Calculated properties

Ca4PtAu [C2/c] was studied in DFT-r2SCAN, where its permittivity at 633 nm (ε1) equals -9.7 and its permittivity at 633 nm (ε2) equals 9.5.

monoclinic V$_6$Cr$_3$Mn [P2$_1$/m, #11] was studied in DFT-r2SCAN, where its states at the Fermi level equals 0.74 per eV per atom.

HfPdGe [P21/m] was studied in DFT-r2SCAN, where its bulk modulus equals 169 GPa.

NaCu4S4 [P-3m1] was studied in DFT-r2SCAN, where its nearest neighbours (S–S) equals 2.11 Å, its nearest neighbours (Cu–S) equals 2.22 Å and its nearest neighbours (Na–S) equals 2.92 Å.

cubic Ti$_3$SnO [Pm-3m, #221] was studied in DFT-r2SCAN, where its unscreened plasma energy of free electrons equals 4.02 eV, its lowest plasmon equals 8.56 eV, its plasmonic quality −ε1/ε2 at 633 nm equals 0.48, its sunlight absorbed by an opaque piece equals 42 %, its daylight through a 10 nm film equals 29 % and its mean interband ε2 from 800 to 2500 nm equals 32.

Within DFT-r2SCAN, AgLa4N [Pmmn, #59] is found to have an energy of formation of -0.6 eV per atom.

orthorhombic Hf$_6$C$_4$P [Cmcm, #63] was studied in DFT-r2SCAN, where its permittivity at 633 nm (ε1) equals 5.1 and its permittivity at 633 nm (ε2) equals 15.

Within DFT-HSE06, monoclinic CsPuF$_5$ [C2/c, #15] is found to have a theoretical least direct gap of 3.75 eV.

Within DFT-r2SCAN, La2N6Re2Th [I4/mmm, #139] is found to have a states at Fermi level with spin-orbit coupling of 0.25 per eV per atom.

LiTl2GaI4 [P2/m] was studied in r²SCAN+rVV10, where its distance to the next valence band equals 1.64 eV.

LiTl3F4 [Pmn21] was studied in r²SCAN shifted to the HSE06 gap, where its refractive index at long wavelengths equals 1.94, its electronic permittivity equals 3.77, its refractive index at 589 nm equals 2.02, its birefringence at long wavelengths equals 0.012, its birefringence at 589 nm equals 0.019 and its Abbe number equals 17.

Within r²SCAN+rVV10, trigonal Li$_2$PaBr$_6$ [P-31c, #163] is found to have an electron density of states mass of 12 m_e, an effective density of conduction states at 300 K of 1e+21 per cm³, a distance to the next conduction band of its spin of 0.00 eV, a distance to the conduction bottom of the other spin of 0.41 eV, a hole density of states mass of 28 m_e and an effective density of valence states at 300 K of 3.7e+21 per cm³.